Calculated properties

ordered Na0.5Li2.5P (P3m1), (11-20) surface plane, 4.3 Å film by PBEsol -> mean nearest-neighbour distance 2.468 Å, slab thickness between the outermost nuclei 3.337 Å, min. internuclear distance 2.315 Å
indium monoantimonide-I, (110) surface plane, 7.0 Å film by PBE -> mean nearest-neighbour distance 2.867 Å, slab thickness between the outermost nuclei 5.229 Å, min. internuclear distance 2.855 Å
ReAg2Cl6 (R-3), sheet, 2 layers by rev-vdW-DF2 -> mean nearest-neighbour distance 2.414 Å, thickness between the outermost atoms 8.362 Å, average layer-to-layer distance 5.469 Å
Bi4Sb2S9, isolated sheet by PBEsol -> mean nearest-neighbour distance 2.711 Å, thickness between the outermost atoms 6.621 Å, a 3.945 Å, b-axis lattice constant 20.55 Å, average nearest-neighbor distance around S (CN = 3) 2.768 Å
CuBi (P63/mmc), (10-10) surface, 11.3 Å film by PBEsol -> mean nearest-neighbour distance 2.627 Å, slab thickness between the outermost nuclei 9.817 Å, min. internuclear distance 2.491 Å
trigonal tellurium by PBE (remark: doubtful) -> mean nearest-neighbour distance 2.915 Å, min. internuclear distance 2.915 Å
BN (boron nitride), (110) slab, about 8 Å thick, with Ga for the outermost B by PBEsol -> mean nearest-neighbour distance 1.609 Å, thickness between the outermost atoms 7.069 Å, nearest-neighbor distance between a substituted site and the rest of the film 1.893 Å
Ni4As3Bi (Imm2), (100) surface plane, 5.5 Å film by PBEsol -> mean nearest-neighbour distance 2.335 Å, slab thickness between the outermost nuclei 4.117 Å, min. internuclear distance 2.231 Å